First-principles data

PET-OMat-S (machine-learned potential) gives NiFe₃ in Cmmm, #65 an average volume per atom of 11 A^3/atom.
DFT-r2SCAN predicts that SnGa₂Rh₂ in P3̄m1, #164 has a calculated bandgap of 0.0 eV.
SevenNet-l3i5 (machine-learned potential) predicts that Al₂W₅Ti in P4̄m2, #115 has a G_Hill of 81.59 GPa, a modulus of elasticity (Hill average) of 217.2 GPa, an elastic stiffness constant C11 of 367.4 GPa, an elastic stiffness constant C12 of 147.6 GPa, an elastic stiffness constant C13 of 139.0 GPa and an elastic stiffness constant C33 of 344.1 GPa.
r²SCAN+SOC predicts that RhRb₅TeO₂ in P4/mmm, #123 has a total magnetic moment per atom of 0.2 μ_B/atom.
PET-OMAD-S (machine-learned potential) predicts that AuMgSb in F4̄3m, #216 (+1% biaxial strain in the (001) plane) has an E_strained − E_unstrained of 0.923 meV/atom and a half-trace of the in-plane stress tensor (compression negative) of 0.672 GPa.
DFT-HSE06 gives Pd₅Co₃ in Pmm2, #25 (remark: doubtful: the cell isn't fully relaxed) a total magnetic moment per atom of 1.0 μ_B/atom.
DFT-PBEsol gives AlCu₂F₅ in Immm, #71 (remark: doubtful: the gap is so narrow that the bands may be crossed or inverted) a calculated minimum direct band gap of 0.164 eV.
DD-PBE0 gives C₆H₅NSe₃ in P2₁/m, #11 (at 1 GPa) a calculated minimum direct band gap of 1.607 eV.
DFT-r2SCAN predicts that MoSrTeO₆ in P312, #149 (remark: without LO-TO splitting) has a highest phonon wavenumber at q = 0 (without LO–TO splitting) of 703 cm^-1.
rVV10 predicts that C₂I₄O₂Pt₂ in C2/c, #15 (at 6 GPa) has a harmonic mean of the directional hole effective masses of 1.423 m0.
SevenNet-l3i5 (machine-learned potential) gives CaLa3Pd2Si2 in P1 an E_form of -0.8 eV/atom.
DFT-HSE06 predicts that NbBiPb₂O₆ in C2/m, #12 has a calculated bandgap of 2.7 eV.
DFT-HSE06 predicts that ZnLu₂Ge₂ in Immm, #71 has a bulk modulus B of 83 GPa.
DFT-HSE06 predicts that CuRb₂Cs₃SbAs in R3m, #160 has a calculated density of 4.263 g/cm^3, a ⟨dNN⟩ of 3.214 Å, an a-axis length of 6.272 Å, a unit-cell edge length c of 28.47 Å and an average As-site bond length (first coordination sphere) of 2.321 Å.
optPBE-vdW predicts that BiRuNaSbO₆ in R3, #146 (+1.2% biaxial strain in the (0001) plane) has a total magnetic moment per atom of 0.1 μ_B/atom.
DFT-r2SCAN gives Rh3AgCu2Al2 in Pmmm (-0.8% uniaxial strain along [010]) an average volume per atom of 13 A^3/atom.